amorphous In-Ga-Zn-O (In:Ga:Zn = 3:1:2), In atom (with a share of the trapped electrons; neighbours O at 2.20, 2.26, 2.28, 2.40 and 2.59 Å; nearest metal In at 2.90 Å; 2.02 Å from the defect) at an O vacancy (charge 0; the missing O was bonded to 4 In; nearest metals In at 2.0 Å, In at 2.1 Å, In at 2.2 Å, In at 2.6 Å and Ga at 3.5 Å) by HSE06 on r²SCAN geometries (remark: such values missed their lab check, which had only other elements; a learned potential made the glass; includes a lasting rearrangement of the glass) → indium-115 quadrupolar coupling C_Q -192 MHz, quadrupole asymmetry parameter η 0.39
amorphous In-Ga-Zn-O (In:Ga:Zn = 2:3:1), In atom (bonded to 5 O; 2.65 Å from the defect) at interstitial H (charge -1; as a hydroxyl; nearest metals Ga at 2.5 Å, In at 2.7 Å, In at 2.8 Å, In at 3.0 Å and Ga at 3.0 Å) by DFT-r2SCAN (remark: such values missed their lab check, which had only other elements; a learned potential made the glass; it may ionize in a larger cell; metals trap two of the electrons, and in HSE06 such forms are almost never as stable as charge +1; the sign means little, as η is near 1) → indium-115 quadrupolar coupling C_Q 197 MHz, quadrupole asymmetry parameter η 0.90
amorphous In-Ga-Zn-O (In:Ga:Zn = 2:1:2), In atom (bonded to 5 O at 2.08 to 2.22 Å), no defects, quench #5 by DFT-r2SCAN (remark: such values missed their lab check, which had only other elements; a learned potential made the glass) → indium-115 quadrupolar coupling C_Q 172 MHz, quadrupole asymmetry parameter η 0.35
amorphous In-Ga-Zn-O (In:Ga:Zn = 1:1:2), In atom (bonded to 5 O; 3.77 Å from the defect) at interstitial H (charge +1; as a hydroxyl; nearest metals In at 2.7 Å, In at 2.8 Å, Zn at 2.9 Å, Zn at 2.9 Å and Ga at 3.1 Å) by DFT-r2SCAN (remark: such values missed their lab check, which had only other elements; a learned potential made the glass) → indium-115 quadrupolar coupling C_Q 141 MHz, quadrupole asymmetry parameter η 0.64
amorphous In-Zn mixed oxide with a molar In-to-Zn ratio of 1:1, In atom (bonded to 6 O at 2.10 to 2.35 Å), no defects, quench #6 by HSE06 on r²SCAN geometries (remark: such values missed their lab check, which had only other elements; a learned potential made the glass) → indium-115 quadrupolar coupling C_Q 254 MHz
amorphous In2O3, In atom (bonded to 5 O; 2.57 Å from the defect) at interstitial H (charge +1; as a hydroxyl; nearest metals In at 2.6 Å, In at 2.6 Å, In at 2.6 Å, In at 2.7 Å and In at 2.8 Å) by DFT-r2SCAN (remark: such values missed their lab check, which had only other elements; a learned potential made the glass) → indium-115 quadrupolar coupling C_Q -134 MHz, quadrupole asymmetry parameter η 0.80
amorphous In-Ga mixed oxide with a molar In-to-Ga ratio of 2:1, In atom (bonded to 6 O; 3.52 Å from the defect) at interstitial H (charge +1; as a hydroxyl; nearest metals In at 2.6 Å, Ga at 2.6 Å, In at 2.7 Å, In at 2.8 Å and In at 3.5 Å) by DFT-r2SCAN (remark: such values missed their lab check, which had only other elements; a learned potential made the glass) → indium-115 quadrupolar coupling C_Q 309 MHz, quadrupole asymmetry parameter η 0.78
amorphous In-Zn mixed oxide with a molar In-to-Zn ratio of 2:1, In atom (bonded to 5 O and 1 H; to 6 O without the defect; 1.95 Å from the defect) at an O vacancy holding one H (charge +1; as H on metal; the missing O was bonded to 3 In; nearest metals In at 2.1 Å, In at 2.2 Å, In at 2.5 Å, Zn at 3.1 Å and Zn at 3.1 Å) by HSE06 on r²SCAN geometries (remark: such values missed their lab check, which had only other elements; a learned potential made the glass) → indium-115 quadrupolar coupling C_Q -265 MHz
amorphous In-Ga-Zn oxide (In:Ga:Zn = 3:2:1), In atom (bonded to 6 O; to 5 O without the defect; 2.41 Å from the defect) at an O vacancy (charge +2; the missing O was bonded to 1 In and 2 Ga; nearest metals Ga at 1.7 Å, In at 2.4 Å, Ga at 2.9 Å, Ga at 3.0 Å and In at 3.4 Å) by DFT-r2SCAN (remark: such values missed their lab check, which had only other elements; a learned potential made the glass; includes a lasting rearrangement of the glass) → indium-115 quadrupolar coupling C_Q -148 MHz, quadrupole asymmetry parameter η 0.45
amorphous In-Zn mixed oxide with a molar In-to-Zn ratio of 1:2, In atom (bonded to 5 O; 3.98 Å from the defect) at an O vacancy holding one H (charge +1; as H on metal; the missing O was bonded to 2 In and 2 Zn; nearest metals Zn at 1.9 Å, In at 2.0 Å, Zn at 2.3 Å, In at 2.4 Å and Zn at 3.3 Å) by HSE06 on r²SCAN geometries (remark: such values missed their lab check, which had only other elements; a learned potential made the glass) → indium-115 quadrupolar coupling C_Q 267 MHz
amorphous In-Ga-Zn-O (In:Ga:Zn = 10:1:1), In atom (bonded to 5 O at 2.11 to 2.18 Å), no defects, quench #7 by HSE06 on r²SCAN geometries (remark: such values missed their lab check, which had only other elements; a learned potential made the glass) → indium-115 quadrupolar coupling C_Q 218 MHz
amorphous In-Ga mixed oxide with a molar In-to-Ga ratio of 3:1, In atom (bonded to 6 O; to 7 O without the defect; 2.44 Å from the defect) at an O vacancy holding one H (charge +1; as H on metal; the missing O was bonded to 4 In; nearest metals In at 2.0 Å, In at 2.2 Å, In at 2.4 Å, In at 2.6 Å and In at 3.3 Å) by LAK on r²SCAN geometries (remark: such values missed their lab check, which had only other elements; a learned potential made the glass) → indium-115 quadrupolar coupling C_Q -202 MHz
amorphous In-Zn mixed oxide with a molar In-to-Zn ratio of 1:3, In atom (bonded to 5 O; 2.58 Å from the defect) at an O vacancy (charge +2; the missing O was bonded to 2 In and 2 Zn; nearest metals Zn at 2.3 Å, Zn at 2.4 Å, In at 2.5 Å, In at 2.6 Å and Zn at 2.9 Å) by LAK on r²SCAN geometries (remark: such values missed their lab check, which had only other elements; a learned potential made the glass) → indium-115 quadrupolar coupling C_Q -273 MHz
amorphous In-Ga-Zn-O (In:Ga:Zn = 3:1:1), In atom (bonded to 6 O at 2.08 to 2.65 Å), no defects, quench #6 by HSE06 on r²SCAN geometries (remark: such values missed their lab check, which had only other elements; a learned potential made the glass) → indium-115 quadrupolar coupling C_Q -269 MHz
amorphous In-Ga mixed oxide with a molar In-to-Ga ratio of 1:2, In atom (bonded to 6 O; 2.87 Å from the defect) at interstitial H (charge -1; as a hydroxyl; nearest metals Ga at 2.4 Å, Ga at 2.5 Å, Ga at 2.6 Å, Ga at 2.6 Å and In at 2.8 Å) by HSE06 on r²SCAN geometries (remark: such values missed their lab check, which had only other elements; a learned potential made the glass; metals trap two of the electrons, and in HSE06 such forms are almost never as stable as charge +1; includes a lasting rearrangement of the glass; the sign means little, as η is near 1) → indium-115 quadrupolar coupling C_Q -127 MHz
amorphous In-Ga-Zn-O (In:Ga:Zn = 4:1:1), In atom (bonded to 5 O; 3.09 Å from the defect) at interstitial H (charge +1; as a hydroxyl; nearest metals In at 2.6 Å, In at 2.7 Å, In at 2.7 Å, In at 3.0 Å and In at 3.1 Å) by DFT-r2SCAN (remark: such values missed their lab check, which had only other elements; a learned potential made the glass) → indium-115 quadrupolar coupling C_Q 352 MHz, quadrupole asymmetry parameter η 0.10